Simulation summary

Calculations on Pb₂AlNbO₆ [Pmm2, No. 25] with DFT (PBEsol) yield a hole mass (harmonic mean over directions) of 0.463 m_e, a shear modulus (Hill average) of 87.60 GPa, a Young's modulus (Hill average) of 221.7 GPa, a Poisson's ratio (Hill average) of 0.266 and a longitudinal speed of sound in a polycrystal of 5.652 km/s. With PET-MAD-S 1.6 (machine-learned potential), we obtain for Ti6Ga2C [P4/mmm] a shear modulus (Hill average) of 52.81 GPa, a Young's modulus (Hill average) of 138.6 GPa, an elastic constant C11 of 220.4 GPa, an elastic constant C12 of 95.92 GPa, an elastic constant C13 of 89.44 GPa and an elastic constant C33 of 142.9 GPa. With r2SCAN meta-GGA, we obtain for PbSi4C5 [I-4] an electron effective mass of 0.34 m_e. Calculations on Cu₂AlBSe₄ [I4̄, No. 82] with r2SCAN+rVV10 yield an electron effective mass of 0.16 m_e.